Q: What does r²SCAN give for one excess Sb atom in TaC in #225 (on a C site, having kicked out the C atom)?
A: The Bader charge on Sb is -0.36 e, the atomic magnetic moment of antimony is 0 Bohr magnetons, the relaxation volume ΔV_rel is 30.3 Å^3, the minimum Sb-C distance is 2.10 Å and the minimum Sb-Ta distance is 2.54 Å.

Q: What does r²SCAN give for vacancy-mediated migration of antimony in HfC in #225 (occupying the Hf lattice site, associated with a missing Hf atom)?
A: The QB(Sb, TS) from Bader charge analysis is 1.20 e, the magnetic moment of Sb at the transition state is 0 Bohr magnetons, the V_rel (saddle point) is 6.1 Å^3, the minimum Sb-C distance at the transition state is 2.15 Å and the minimum Sb-Hf distance at the transition state is 2.76 Å.